The (010) face of Nb2IrPdSi2 in Pmc2_1 (22.0-Å-thick slab) was studied in LDA, where its work function equals 4.47 eV.
Within HSE06, the (110) face of Cu2HgGeS2Te2 in Fmm2 (8.7-Å-thick slab) (remark: doubtful: the cells may differ in a second way, such as a distortion that only some of them made, so their differences needn't come from the stated change) is found to have a computed VBM–CBM gap of 0.34 eV.
As measured, bulk InP (F-43m) has a band gap of 1.35 eV (300 K). The (001) face of InP in P4_2/mnm (6.2-Å-thick slab) was studied in HSE06, where its computed smallest valence-to-conduction band gap at the same k-point equals 1.133 eV.
Within r2SCAN+D3(BJ)-ATM, a neutral Bi vacancy defect in a sheet of CaBi2S4 (28-atom simulation cell) (remark: doubtful) is found to have an ionisation energy of 6.11 eV.